Calculated properties

At the rMS-RPBEl level, STe₂Zr (#11) (remark: doubtful: it includes the strain energy of another functional's geometry) shows an energy of mixing from ZrS3 and ZrTe3 in the P21/m structure of 34.12 meV/atom.